DFT results

Pt_2 cluster on 1L-MoS2, lowest-lying isomer found, unreacted with the support by rev-vdW-DF2 (remark: the same calculation in r2SCAN+rVV10 missed its lab check; the program warned about an electronic state) => average binding energy per atom of the supported cluster, free-atom reference (positive = bound) 3.23 eV
a 2-atom Ir cluster on Si(100)-(2×1), with one H on each dimer atom, lowest form found, including any reaction with the surface by HSE06+D3(BJ)//r²SCAN+rVV10 (remark: the same calculation in r2SCAN+rVV10 missed its lab check; it reacts with the surface, and a lower structure may well be missing) => average binding energy per atom of the supported cluster, free-atom reference (positive = bound) 5.58 eV